First-principles data

## gaseous trimethylborane (BMe3), C atom (bonded to 3 H and B; one of 3 alike), isolated, in vacuum
r2SCAN on r2SCAN+rVV10 geometries results
Bader atomic charge q(C) in the electronic ground state: -0.62 e
Bader charge on C in the core-hole state, including the charge of the hole: -1.35 e

## zincblende gallium arsenide (F4̄3m, #216), C–H defect pair (C_{As}–Hᵢ), charge 0, atom: C with 1 H at 1.11 Å and 3 Ga at 2.03 to 2.04 Å, part of the defect
r²SCAN results
ground-state q_Bader(C): -0.90 e

## hydroxylated monoclinic HfO2(-111), with 2.3 terminal OH and 2.3 bridging OH per nm², C atom (bonded to O and 2 C) of intact adsorbed acetylacetone (enol), coverage 0.76 per nm²
r2SCAN on r2SCAN+rVV10 geometries results
remark: at best metastable, as a reacted form is lower; a bond of the surface opens
Bader atomic charge q(C) in the electronic ground state: 0.49 e
Bader charge on C in the core-hole state, including the charge of the hole: -0.56 e
adsorbate's uptake of Bader electrons in response to core ionisation (overstates the charge transfer): 0.23

## Ru(0001) (clean surface), C atom (bonded to H, 2 C and Ru; one of 4 alike) of intact adsorbed tricarbonyl(1,3-cyclohexadiene)ruthenium, surface concentration Γ = 0.99 nm⁻²
r2SCAN on r2SCAN+rVV10 geometries results
remark: at best metastable, as a reacted form is lower
Bader atomic charge q(C) in the electronic ground state: -0.10 e
range (max − min) of C 1s shifts over like atoms in the initial-state approximation: 0.33 eV

## dehydrated amorphous SiO₂ with strained, exposed Si sites and 1.4 free OH/nm², C atom (bonded to 3 H and C; 0.4 Å above the adsorbate-free surface's top heavy atom) of intact adsorbed SiMe3(NEt2), surface concentration Γ = 0.69 nm⁻²
r2SCAN on r2SCAN+rVV10 geometries results
remark: one small patch, and a learned potential made the glass; the surface is metastable, as it has a lower form
Bader atomic charge q(C) in the electronic ground state: -0.01 e
Bader charge on C in the core-hole state, including the charge of the hole: -1.12 e
adsorbate's uptake of Bader electrons in response to core ionisation (overstates the charge transfer): 0.07

## (0001) face of beta-Si₃N₄ bearing 6.0 NH₂ and 6.0 NH species per square nanometre, C atom (in C2H7AlN; bonded to 2 H, C and Al) of the adsorbed product of the step N-AlEt2* + NH3 → N-AlEt(NH2)* + C2H6 (earlier: AlEt3 monomer binds at N-H and loses Et as C2H6), surface concentration Γ = 0.67 nm⁻²
r2SCAN on r2SCAN+rVV10 geometries results
remark: the product may have lower forms
Bader atomic charge q(C) in the electronic ground state: -0.54 e
Bader charge on C in the core-hole state, including the charge of the hole: -1.25 e
adsorbate's uptake of Bader electrons in response to core ionisation (overstates the charge transfer): 0.14

## Co (Fm-3m), C migration by the interstitial mechanism, ferromagnetic, at the highest saddle for diffusion in three dimensions, C next to 6 Co
RPBE results
Bader charge on C: -0.84 e
V_Bader(C): 7.9 Å^3
local magnetic moment on C: 0.09 Bohr magnetons
change in total magnetic moment relative to the perfect crystal: -3.1 Bohr magnetons

## W(110) (clean surface), C atom (bonded to 3 H and C; one of 2 alike) of intact adsorbed iPrOH, surface concentration Γ = 0.88 nm⁻²
r2SCAN on r2SCAN+rVV10 geometries results
Bader atomic charge q(C) in the electronic ground state: 0.03 e

## InGaZnO₄ (amorphous, 6.9 surface OH per nm²), C atom (in CH3Ga; bonded to 3 H and Ga) of the adsorbed product of the step O-H* + O-GaMe2* → (O)2GaMe* + CH4 (earlier: GaMe3 binds at O-H and loses Me as CH4), surface concentration Γ = 0.86 nm⁻²
r2SCAN on r2SCAN+rVV10 geometries results
remark: one small patch, and a learned potential made the glass; the surface is metastable, as it has a lower form; the product may have lower forms
Bader atomic charge q(C) in the electronic ground state: -0.47 e
Bader charge on C in the core-hole state, including the charge of the hole: -1.22 e
adsorbate's uptake of Bader electrons in response to core ionisation (overstates the charge transfer): 0.24

## bare, unpassivated (001) surface of the C54 polymorph of TiSi₂, C atom (bonded to O and 2 C) of intact adsorbed hexafluoroacetylacetone (enol), surface concentration Γ = 0.64 nm⁻²
r2SCAN on r2SCAN+rVV10 geometries results
remark: the thin slab distorts; the surface is metastable, as it has a lower form
Bader atomic charge q(C) in the electronic ground state: 0.57 e
Bader charge on C in the core-hole state, including the charge of the hole: -0.45 e
adsorbate's uptake of Bader electrons in response to core ionisation (overstates the charge transfer): 0.78

## Mo(110) (clean surface), C atom (bonded to O and Ru, and to 3 Mo of the surface) of intact adsorbed RuCpEt(CO)2, surface concentration Γ = 0.89 nm⁻²
r2SCAN on r2SCAN+rVV10 geometries results
Bader atomic charge q(C) in the electronic ground state: -0.07 e
Bader charge on C in the core-hole state, including the charge of the hole: -0.64 e
adsorbate's uptake of Bader electrons in response to core ionisation (overstates the charge transfer): 1.06

## Cu(100) (clean surface), C atom (bonded to H and 2 C, and to Cu of the surface; one of 3 alike) of intact adsorbed pyridine, surface concentration Γ = 0.99 nm⁻²
r2SCAN on r2SCAN+rVV10 geometries results
Bader atomic charge q(C) in the electronic ground state: -0.04 e
Bader charge on C in the core-hole state, including the charge of the hole: -1.27 e
adsorbate's uptake of Bader electrons in response to core ionisation (overstates the charge transfer): 0.98
range (max − min) of C 1s shifts over like atoms in the initial-state approximation: 0.08 eV